{"compound": "cubic Li2O(111) surface", "space_group": "Fm-3m", "system": "d_slab = 21.4 Å", "method": "PBE+D3", "ionization potential [eV]": 4.1}
{"compound": "rhombohedral BrCsF6(11-20) surface", "space_group": "R-3", "system": "d_slab = 11.9 Å", "method": "PBE+D3", "ionization potential [eV]": 8.2}